Simulation summary

Calculations on the reaction Si3H8* → SiH3SiH2SiH2* + H* on Ni/Si-terminated NiSi(111) precovered with 1.9 (EtCp) per nm² (1.54 nm² cell) with rev-vdW-DF2 (remark: a lower path, on which other bonds change too, may exist) yield a d(Si–H) at the transition state for the bond being cleaved of 1.62 Å, a TS imaginary mode frequency with a frozen slab (absolute value) of 255 1/cm, a net charge on the adsorbate at the saddle point (Bader partitioning) of -0.46 e and a ZPE correction to the forward barrier of -0.05 eV. Calculations on a knocked-on oxygen atom in SiO2 (α-quartz type, 2-fold Si coordination, 180 atoms per supercell, 0 K, a single 51.4 eV knock-on event about 3° off the compression direction of one of the atom's bonds, at 3° to the vector to a bonded atom and 71° to the c axis, aimed 0.1 Å wide of the Si atom 1.6 Å downrange) with PBEsol on r2SCAN geometries (remark: not checked against measurements) yield a stored defect energy after relaxation of 17.74 eV. With HSE06 on r2SCAN geometries, we obtain for an O atom (bonded to 4 Ga; to 3 Ga without the defect; 3.07 Å from the defect) at an O vacancy with one H 2.5 Å away (charge -1; as H on metal; the missing O was bonded to 3 Ga; the metals nearest to the vacant site are Ga at 1.1 Å, Ga at 1.6 Å, Ga at 2.5 Å, Ga at 3.1 Å and Ga at 3.4 Å) in amorphous Ga2O3 (a-Ga2O3) (remark: such values missed their lab check; a learned potential made the glass; metals trap two of the electrons) a ¹⁷O quadrupolar coupling constant C_Q of -2.36 MHz. Calculations on Si_i in cubic diamond (C) (defect charge -1, spin magnetic moment 1 μ_B) with r2SCAN + T-matrix (remark: not checked against measurements; leaves out scattering by the defect's spin or reorientation) yield a lowest phonon scattering resonance frequency (sharp or broad) from phase-shift analysis of 8.3 THz. With DFT (r2SCAN), we obtain for interstitial Ti in MgZn3Se4 in P-43m (an ordered alloy) a Bader charge of the Ti atom in charge state +4 of 1.66 e, a Bader charge of the Ti atom in charge state +3 of 1.50 e, a Bader charge of the Ti atom in charge state +2 of 1.31 e and a Bader charge of the Ti atom in charge state +1 of 1.04 e. Calculations on an As vacancy near the interface of pseudomorphic In0.5Ga0.5As on InP(001) (3.7 Å into the In0.5Ga0.5As from interface 1, at a site bonded to 2 Ga + 2 In) with HISS (remark: one site in one model; one charge is only metastable; the defect moves or rebonds away from this site; not converged with the cell's size; the same calculation in HSE06 missed its lab check) yield an E_t − E_v (-1/-3), In0.5Ga0.5As of 1.27 eV and an E_t − E_v (-2/-3), In0.5Ga0.5As of 1.10 eV. With r2SCAN on HSE06 geometries, we obtain for vanadium (V, which isn't a vacancy) on Si's site in 3C-SiC in F-43m (3C polytype, charge -1, spin 1, about Td symmetry, nucleus: V with 4 C at 2.02 Å, part of the defect and with the most spin) a site spin magnetisation (Voronoi-cell integration) of 1.759 electrons. Calculations on Si_In–V_P in ZB InP (charge 0, atom: In with 3 P at 2.61 to 2.68 Å and 1 In at 3.04 Å, 2.0 Å from the defect) with r2SCAN ΔSCF (remark: such values missed their lab check, which had only other elements; one k-point can split like atoms by about 0.3 eV) yield an In 3d core-level shift relative to the perfect crystal of -0.18 eV, an initial-state In 3d binding-energy shift with respect to the pristine crystal of 0.02 eV and a core-hole screening component of the indium 3d XPS chemical shift vs. the defect-free crystal of -0.20 eV. With r2SCAN+rVV10, we obtain for the band of the twist of CH2 bonded to N and Ru (mixed with the rock of CH2 bonded to N and Ru; rock of CH3 bonded to N; one mode per cell) at the reacting site after the step NMe2* → MeN=CH2* + H* (earlier: NMe2 is adsorbed alone) on bare Ru(0001) (1.0 nm² cell) (remark: not checked against measurements; the product may have lower forms) an IR intensity per cell with the field normal to the surface of 0.0 km/mol. With r2SCAN+rVV10, we obtain for the reaction S-S + HBr → S-Br + H-S of one molecule with one S-S bond in non-crystalline GeS2 (averaged over 3 representative bonds) (remark: barely checked against measurements; a learned potential made the glass; probably about 0.2 eV too low, to judge by coupled cluster on molecules; many such bonds gave no path; at some sites a higher saddle may lie on the way) an E(TS) − E(free molecule) − E(empty glass) of 1.25 eV and a reaction barrier measured from the molecule's most stable state beside the bond of 1.58 eV. Calculations on the reaction BH3 → BH2* + H* (dissociative adsorption) on Ta(110) clean surface (cell cross-section 1.23 nm² parallel to the surface) with r2SCAN+rVV10 yield a Bader charge of the reacting Ta atom at the transition state of 0.29 e, a Bader charge of the reacting B atom at the transition state of 0.46 e and a Bader charge of the reacting H atom at the transition state of -0.48 e. Calculations on atomic N adsorbed on bare TiC(100) (coverage 0.82 per nm²) with r2SCAN+rVV10 (remark: a bond of the surface opens) yield a shortest adsorbate–surface N–Ti distance of 2.11 Å and a shortest adsorbate–surface N–C distance of 1.21 Å. Calculations on scission of surface-bound RuCl(CO)3 into surface-bound RuCl(CO)2 and CO on the Al/Ru termination of RuAl(110) with rev-vdW-DF2 yield a d(Ru–O) at the transition state for the bond being cleaved of 2.91 Å, a TS imaginary mode frequency with a frozen slab (absolute value) of 58 1/cm, a net charge on the adsorbate at the saddle point (Bader partitioning) of -2.35 e and a ZPE correction to the forward barrier of 0.00 eV. With DFT-PBEsol, we obtain for the band of the O-H stretch of OH bonded to two Al (2 modes per cell) at the reacting site before the step O-H* + (O)2HfCl2* → (O)3HfCl* + HCl (earlier: HfCl4 binds at O-H and loses Cl as HCl, then the grafted group loses Cl as HCl to another O-H) on OH-terminated α-Al2O3(0001) with 15.3 bridging OH nm⁻² (cell covering 1.4 square nanometres) (remark: not checked against measurements) an IR intensity per cell with the field normal to the surface of 24 km/mol. With ωB97M-V/C-PCM//B3LYP-D4, we obtain for Si(CH3)(OH)2–OSiH3 + HF2⁻(aq) (Si–O cleavage, low-k SiCOH cluster model) (4 additional explicit H₂O, etchant at 1 mol L⁻¹, associative reaction path) (remark: this method missed its lab check) a ΔG of the reactant complex vs. separated reactants (25 °C) of 10.6 kJ mol⁻¹, a Gibbs free energy of the first transition state (Si-F bond formation) relative to the separated reactants at 25 °C of 55.8 kJ mol⁻¹, a free energy ΔG of the reaction intermediate referenced to infinitely separated reactants (adduct, 25 °C) of 45.5 kJ mol⁻¹, a Gibbs free energy of TS2 (Si–O bond cleavage with H transfer) relative to the separated reactants at 25 °C of 57.0 kJ mol⁻¹ and a ΔG_PC relative to isolated reactants (T = 25 °C) of 19.1 kJ mol⁻¹. Calculations on Pd ad-cluster of 5 atoms on Al(111) (most favorable adsorption geometry found, cluster unreacted with the surface) with RPBE (remark: the same calculation in r2SCAN+rVV10 missed its lab check; a larger cell may hold a lower, longer shape; rests on an intact structure that is metastable against reacting with the surface; this method wrongly makes the bulk metal magnetic) yield an energy per metal atom referenced to the bulk phase of the metal of -0.70 eV. Calculations on H_i in a-In-Ga-Sn-O (In:Ga:Sn = 4:1:1) (N = 155 atoms, sample 6) with HISS + transition-state theory with r2SCAN prefactors (remark: a learned potential made the glass; the activation energy is too high, to judge by measurements on In-Ga-Zn oxides) yield an activation energy of the defect diffusion coefficient, charge +1, 100–400 °C of 1.60 eV and a log10 of the Arrhenius prefactor of the diffusivity in cm²/s for charge +1 between 100 and 400 °C of -1.2. With DFT-PBEsol, we obtain for the band of the Ti-Cl stretch of Cl bonded to Ti (mixed with the antisymmetric Hf-O stretch of O bonded to three Hf and Ti; antisymmetric Hf-O stretch of OH bonded to two Hf; one mode per cell) at the reacting site after the step O-H* + TiCl4 → O-TiCl3* + HCl on hydroxylated monoclinic HfO2(-111), with 2.3 terminal OH and 2.3 bridging OH per nm² (1.3 nm² cell) (remark: the product may have lower forms) a bond length averaged over the stretching bonds of 2.231 Å. Calculations on an O atom (bonded to 1 In and 2 Zn; 2.71 Å from the defect) at an O vacancy (charge +2; the missing O was bonded to 1 Ga and 3 Zn; nearest metals Zn at 1.7 Å, Zn at 2.4 Å, Ga at 2.4 Å, Zn at 3.0 Å and Ga at 3.3 Å) in amorphous In-Ga-Zn oxide (In:Ga:Zn = 1:1:2) with DFT (r2SCAN) (remark: such values missed their lab check; a learned potential made the glass; includes a lasting rearrangement of the glass) yield a ¹⁷O quadrupolar coupling constant C_Q of 3.76 MHz and an electric-field-gradient (EFG) asymmetry η of 0.55. Calculations on the reaction Ga(CH3)3(g) + H* → Ga(CH3)2* + CH4(g) (exchange with a surface group; the two bonds swap partners) at a surface Sn atom next to Ge on H/Ge(001)-(2×1) (cell cross-section 2.56 nm² parallel to the surface) with HSE06-D3(BJ)//r2SCAN+rVV10 (remark: not checked against measurements) yield an activation energy from the adsorbed state of 0.82 eV, a relative energy of the transition state (zero = separated reactants) of 0.16 eV, an E_b,rev referenced to the adsorbed products of 1.71 eV and an overall energy barrier including desorption (largest rise from any state to a later one) of 0.82 eV. Calculations on GaN(10-10) whose top Ga and N atoms each bear one F and one H respectively, after adsorbing 8.1 HF per nm² (simulation cell with a 0.99 nm² cross-section parallel to the surface) with r2SCAN+rVV10 (remark: a rebuilt layer, which a real surface needn't reach; from a provisional projection) yield a ⟨ICOHP⟩ of H–N bonds, added H bound to 1 N of -9.40 eV and an average H–N ICOBI of added H atoms coordinated to 1 N of 0.84. Calculations on Li_i in As2Se3 in C2/m (μ_i = μ_i(pure element) for every species) with rev-vdW-DF2 with HSE06 band edges (remark: a lower state may be missing; not checked against measurements) yield an energy of defect formation with the Fermi level at the gap centre of -1.60 eV and a stable charge state q at midgap E_F of 1 e. With PBEsol on r2SCAN geometries, we obtain for Mo_Ta in TaN in P-62m (lowest-energy inequivalent site, rich limits bounded by the elemental phases or spontaneous vacancy formation, competing compounds not considered) (remark: not checked against measurements; may not be converged with the cell's size) a Mo impurity formation energy in the Ta-rich limit, referenced to bulk Mo of 1.66 eV and a Mo impurity formation energy in the N-rich limit, referenced to bulk Mo of -1.02 eV. With DFT (r2SCAN), we obtain for O_i near the m-HfO2(001)/a-SiO2 interface (0.1 Å into the monoclinic HfO2 from interface 1, bonded to 1 O at charge +2, bonded to 2 Si at charge -2, Fermi level at the VBM of monoclinic HfO2, against O2 molecules) (remark: one site in one model; includes a wider rearrangement of the stack; the defect moves or rebonds away from this site; not converged with the cell's size; not checked against measurements) a defect formation energy in charge state 0 of 0.99 eV.